SiHI2* on CsCl-structured RuSi(110), Ru/Si-terminated, precovered with 14.4 Si nm⁻², 0.97 nm² surface supercell; r2SCAN+rVV10//rev-vdW-DF2 (remark: the same calculation in rev-vdW-DF2 missed its lab check on clean surfaces); energy of formation from HI(g), SiH4(g) and H2(g) -2.23 eV; adsorption energy difference from the bare surface (positive if weaker) 1.41 eV